rock salt ZrN in Fm-3m, cubic, Nb replacing Zr (Nb_Zr), 6.25% Nb doping by PBE -> density of electronic states g(E) within roughly 0.4 eV on either side of the Fermi level 0.325 states/eV per atom
CuInSe2 in R3m, rhombohedral by r²SCAN -> density of electronic states g(E) within roughly 0.4 eV on either side of the Fermi level 0.113 states/eV per atom
Si4GeC3 in P3m1 by PBE -> density of electronic states g(E) within roughly 0.4 eV on either side of the Fermi level 0.216 states/eV per atom
Ta3Ge5Si in C2, Hf substituting for Ta (next to 7 Ge and 3 Si), 1 in 9 by rVV10 -> density of electronic states g(E) within roughly 0.4 eV on either side of the Fermi level 0.304 states/eV per atom
SnPt3S2Se6 in P3m1, Cl substituting for Se (site 6 of 6), 4.17% Cl by PBE+D3(BJ) (remark: doubtful: it relaxed to a cell whose proportions differ from the given one's by over 8%) -> density of electronic states g(E) within roughly 0.4 eV on either side of the Fermi level 0.223 states/eV per atom
HfZr4C2N3 in Cm, neutral N vacancy (site 3 of 3), 30-atom cell by PBE -> density of electronic states g(E) within roughly 0.4 eV on either side of the Fermi level 0.259 states/eV per atom
fluorite-type CoSi2, Ni replacing Co (Ni_Co), 1 of 8 replaced by PBE -> density of electronic states g(E) within roughly 0.4 eV on either side of the Fermi level 0.298 states/eV per atom
rock salt NiO by PBE (remark: not the ground state) -> density of electronic states g(E) within roughly 0.4 eV on either side of the Fermi level 0.577 states/eV per atom
Ti3AlC in Pm-3m, cubic, Pb replacing Al (Pb_Al), 25% Pb doping by PBEsol -> density of electronic states g(E) within roughly 0.4 eV on either side of the Fermi level 0.766 states/eV per atom
MoRu in P-6m2 by PBE -> density of electronic states g(E) within roughly 0.4 eV on either side of the Fermi level 0.971 states/eV per atom
CrNbO4 in I-4m2, tetragonal, N replacing O (N_O) (next to 1 Cr and 2 Nb), 25% N doping by LDA -> density of electronic states g(E) within roughly 0.4 eV on either side of the Fermi level 0.456 states/eV per atom, spin polarization near EF 93.96 %, total spin moment per cell 1.987 Bohr magnetons, max. atomic spin moment ms 1.531 Bohr magnetons
Si3CGe2 in I-4m2 by revPBE -> density of electronic states g(E) within roughly 0.4 eV on either side of the Fermi level 0.115 states/eV per atom
Ge3Si5C5Sn3 in Pm by rev-vdW-DF2 -> density of electronic states g(E) within roughly 0.4 eV on either side of the Fermi level 0.168 states/eV per atom
Li4Ag2InBi in R3m, rhombohedral, neutral Bi-on-Li antisite (Bi_Li) (site 4 of 4), 32-atom supercell by revPBE+D3(BJ) -> density of electronic states g(E) within roughly 0.4 eV on either side of the Fermi level 0.238 states/eV per atom
ZrTiN2 in R-3m, rhombohedral by r²SCAN -> density of electronic states g(E) within roughly 0.4 eV on either side of the Fermi level 0.396 states/eV per atom
ZnNi2O4 in Fd-3m by PBEsol -> density of electronic states g(E) within roughly 0.4 eV on either side of the Fermi level 0.537 states/eV per atom, spin polarization near EF 81.13 %, max. atomic spin moment ms 0.748 Bohr magnetons
Ti2Mo2C3 in R3m, rhombohedral, neutral Ti vacancy (V_Ti) (site 2 of 2), 28-atom supercell by LDA -> density of electronic states g(E) within roughly 0.4 eV on either side of the Fermi level 0.484 states/eV per atom
Nb2WMoS8 in Pmm2, orthorhombic, Ga replacing Nb (Ga_Nb) (site 1 of 2), 1 of 8 replaced by r2SCAN+D3(BJ) -> density of electronic states g(E) within roughly 0.4 eV on either side of the Fermi level 0.371 states/eV per atom
CoNi2Si6 in P-3m1, trigonal, Fe replacing Ni (Fe_Ni), 25% Fe doping by MS2 -> density of electronic states g(E) within roughly 0.4 eV on either side of the Fermi level 0.256 states/eV per atom
NbWTe4, sheet by PBE (remark: doubtful) -> density of electronic states g(E) within roughly 0.4 eV on either side of the Fermi level 0.560 states/eV per atom
thorium germanide ThGe₂ in Cmmm, Ba-for-Th substitution, doped with 25% barium by PBEsol -> density of electronic states g(E) within roughly 0.4 eV on either side of the Fermi level 0.506 states/eV per atom
TaSi4C5 in R3m, rhombohedral, neutral C vacancy (V_C) (site 2 of 5), 40-atom supercell by r²SCAN -> density of electronic states g(E) within roughly 0.4 eV on either side of the Fermi level 0.156 states/eV per atom
Ag6InSn in P4/mmm, tetragonal, biaxially strained by +3% in the (001) plane by LDA (remark: doubtful) -> density of electronic states g(E) within roughly 0.4 eV on either side of the Fermi level 0.264 states/eV per atom
NbTi3C4 in R-3m, rhombohedral by SCAN -> density of electronic states g(E) within roughly 0.4 eV on either side of the Fermi level 0.227 states/eV per atom